Within PET-OMat-S (machine-learned potential), Sc5Ag4Al in P4/mmm is found to have a Voigt–Reuss–Hill shear modulus of 26.41 GPa, a polycrystalline Young's modulus (Hill) of 71.16 GPa, a C11 of 92.26 GPa, a C12 of 70.19 GPa, a C13 of 70.86 GPa and a C33 of 89.38 GPa.
C6H14N4O4S2 in P-1, No. 2 was studied in r2SCAN+D3(BJ), where its formation enthalpy equals -0.44 eV atom⁻¹.